MoO<sub>2</sub>I<sub>2</sub>* → MoOI<sub>2</sub>* + O* on Mo(110) already carrying 5.3 × 10¹⁴ I adatoms/cm², surface cell area 1.12 nm²; optB88-vdW//rev-vdW-DF2 (remark: the same calculation in rev-vdW-DF2 missed its lab check on clean surfaces' barriers; the barrier may be too high, as the path starts above the reactants' lowest state; the layer rearranges into a higher form than its reference, and a lower one may exist); energy of the activated complex relative to the reactant in the gas phase -2.09 eV; difference in gas-referenced transition-state energy between the covered and clean surfaces (covered − clean) 3.66 eV
the reaction Ti(N(CH3)2)3(Cp)* → Ti(CH3NCH2)(N(CH3)2)2(Cp)* + H* on Si-terminated C54-TiSi2(111) precovered with 17.6 Ti per nm², 1.82 nm² cell; optB88-vdW//rev-vdW-DF2 (remark: the same calculation in rev-vdW-DF2 missed its lab check on clean surfaces' barriers; the program warned about an electronic state); energy of the activated complex relative to the reactant in the gas phase -3.19 eV
Ir(CH<sub>2</sub>CHCH<sub>2</sub>)(CO)<sub>3</sub>* → Ir(CH<sub>2</sub>CHCH<sub>2</sub>)(CO)<sub>2</sub>* + CO* on CH<sub>2</sub>CHCH<sub>2</sub>/Ir(111) (CH<sub>2</sub>CHCH<sub>2</sub> precoverage = 3.1 nm⁻²), surface cell area 1.61 nm²; optB88-vdW//rev-vdW-DF2 (remark: the same calculation in rev-vdW-DF2 missed its lab check on clean surfaces' barriers); energy of the activated complex relative to the reactant in the gas phase -2.68 eV
CH<sub>3</sub>CH<sub>2</sub>OH(ads) → CH<sub>3</sub>CH<sub>2</sub>O(ads) + H(ads) on Rh(111) at a CH<sub>2</sub>CHCH<sub>2</sub> precoverage of 3.0 nm⁻², surface cell area 1.01 nm²; r2SCAN+rVV10//rev-vdW-DF2 (remark: the same calculation in rev-vdW-DF2 missed its lab check on clean surfaces' barriers; any barrier to entering the layer is left out; the slab's lower magnetic state isn't used); energy of the activated complex relative to the reactant in the gas phase -0.09 eV
HCOOH(ads) → HCOO(ads) + H(ads) on Ru(0001) at a CH<sub>2</sub>CHCH<sub>2</sub> precoverage of 2.9 nm⁻², surface cell area 1.02 nm²; r2SCAN+rVV10//rev-vdW-DF2 (remark: the same calculation in rev-vdW-DF2 missed its lab check on clean surfaces' barriers; any barrier to entering the layer is left out); energy of the activated complex relative to the reactant in the gas phase -0.86 eV
dissociation of adsorbed HCl into adsorbed Cl and H on the Si-terminated (112) surface of tetragonal WSi<sub>2</sub> precovered with 8.0 Cl per nm², surface cell area 1.24 nm²; rev-vdW-DF2 (remark: this method missed its lab check on clean surfaces' barriers; the layer has a lower arrangement that the search missed; the surface itself rearranges; counts from the reactant's rearranged layer; may include a further rebuilding of the surface); energy of the activated complex relative to the reactant in the gas phase 0.33 eV; difference in gas-referenced transition-state energy between the covered and clean surfaces (covered − clean) 0.40 eV
the reaction AlCl3* → AlCl2* + Cl* on Al-terminated γ-TiAl(110) precovered with 4.4 N(CH3)2 per nm², 1.37 nm² cell; rev-vdW-DF2 (remark: this method missed its lab check on clean surfaces' barriers; the saddle has no imaginary mode on a rigid slab; the layer rearranges into a higher form than its reference, and a lower one may exist; any barrier to entering the layer is left out); energy of the activated complex relative to the reactant in the gas phase -0.64 eV
reaction Co(iPr-dad)2* → Co(CH3CH(CH3)NCHCNCH(CH3)CH3)(iPr-dad)* + H* on Si-terminated CoSi2(111) precovered with 6.1 H per nm², 1.49 nm² cell, iPr-dad: 1,4-diisopropyl-1,4-diazabutadiene; r2SCAN+rVV10//rev-vdW-DF2 (remark: the same calculation in rev-vdW-DF2 missed its lab check on clean surfaces' barriers; any barrier to entering the layer is left out); energy of the activated complex relative to the reactant in the gas phase 0.08 eV
Al(CH<sub>3</sub>)<sub>2</sub>Cl* → Al(CH<sub>3</sub>)<sub>2</sub>* + Cl* on NiAl(110), Al/Ni termination, 2.4 OCH(CH3)CH2NMe2 per nm² precoverage, 1.64 nm² cell, dmap: 1-dimethylamino-2-propoxide; optB88-vdW//rev-vdW-DF2 (remark: the same calculation in rev-vdW-DF2 missed its lab check on clean surfaces' barriers; the layer has a lower arrangement that the search missed; any barrier to entering the layer is left out); energy of the activated complex relative to the reactant in the gas phase -0.51 eV
decomposition of surface-bound SiHCl<sub>3</sub> to surface-bound SiHCl<sub>2</sub> and Cl on Si-terminated NbSi<sub>2</sub>(10-12) bearing an Cl precoverage of 9.1 per nm², surface cell area 1.53 nm²; r2SCAN+rVV10//rev-vdW-DF2 (remark: the same calculation in rev-vdW-DF2 missed its lab check on clean surfaces' barriers; the layer has a lower arrangement that the search missed; the surface itself rearranges; counts from the reactant's rearranged layer; the top may be too high, as its layer is in a higher form than the reactant's; the search may have missed a lower arrangement of the layer; may include a further rebuilding of the surface); energy of the activated complex relative to the reactant in the gas phase 1.85 eV
SiH<sub>3</sub>CH<sub>3</sub>* → SiH<sub>2</sub>CH<sub>3</sub>* + H* on Co/Si-terminated CoSi(100) with 0.6 iPr-dad per nm², 1.56 nm² cell, iPr-dad: 1,4-diisopropyl-1,4-diazabutadiene; r2SCAN+rVV10//rev-vdW-DF2 (remark: the same calculation in rev-vdW-DF2 missed its lab check on clean surfaces' barriers; the slab's lower magnetic state isn't used); energy of the activated complex relative to the reactant in the gas phase -1.19 eV
splitting of surface-bound SiH<sub>4</sub> into adsorbed SiH<sub>3</sub> and one hydrogen adatom on the silicon-terminated (10-12) face of TaSi<sub>2</sub> precovered with 9.2 chlorine atoms per square nanometer, surface cell area 1.53 nm²; rev-vdW-DF2 (remark: this method missed its lab check on clean surfaces' barriers; the layer has a lower arrangement that the search missed; the surface itself rearranges; the layer rearranges into a higher form than its reference, and a lower one may exist; may include a further rebuilding of the surface; the layer is metastable); energy of the activated complex relative to the reactant in the gas phase 0.75 eV